{"compound": "FeMnPtNi", "space_group": "Pmmm", "method": "PBE", "electronic DOS in a window of about ±0.4 eV centered on the Fermi energy [states/eV per atom]": 0.874, "maximum spin magnetic moment on a single atom [Bohr magnetons]": 3.112}
{"compound": "La5Pb3Br", "space_group": "P6_3/mcm, #193", "method": "PBEsol", "electronic DOS in a window of about ±0.4 eV centered on the Fermi energy [states/eV per atom]": 0.866, "isotropic shear modulus μ (Hill approximation) [GPa]": 31.13, "Hill Young's modulus EH [GPa]": 78.48, "elastic stiffness coefficient c11 [GPa]": 109.6, "elastic stiffness coefficient c12 [GPa]": 41.73, "elastic stiffness coefficient c13 [GPa]": 32.08}
{"compound": "hexagonal CuSe", "method": "LDA", "electronic DOS in a window of about ±0.4 eV centered on the Fermi energy [states/eV per atom]": 0.338}
{"compound": "VTaNb2N4", "space_group": "P-6m2, #187", "system": "P-6m2 order with 18% unlike pairs", "method": "r2SCAN", "electronic DOS in a window of about ±0.4 eV centered on the Fermi energy [states/eV per atom]": 0.147, "relative energy taking the P3m1 atomic ordering with 9% unlike-species pairs as zero [meV per atom]": 0.750}
{"compound": "AlB5N3P3", "space_group": "Amm2", "method": "rVV10", "electronic DOS in a window of about ±0.4 eV centered on the Fermi energy [states/eV per atom]": 0.310}
{"compound": "Ti6AlSiC4", "space_group": "P-6m2, #187", "system": "+3% biaxial strain in the (0001) plane", "method": "PBEsol", "remark": "doubtful: the average over energy may be far from the value at the Fermi level itself, and can even change the other way", "electronic DOS in a window of about ±0.4 eV centered on the Fermi energy [states/eV per atom]": 0.317}
{"compound": "FePd2Pt", "space_group": "Fmmm, #69", "system": "spins ferromagnetic", "method": "PBE", "electronic DOS in a window of about ±0.4 eV centered on the Fermi energy [states/eV per atom]": 0.934, "spin polarization near the Fermi level [%]": -24.58, "maximum spin magnetic moment on a single atom [Bohr magnetons]": 3.208}
{"compound": "cubic Ti2C", "method": "LDA", "electronic DOS in a window of about ±0.4 eV centered on the Fermi energy [states/eV per atom]": 0.536}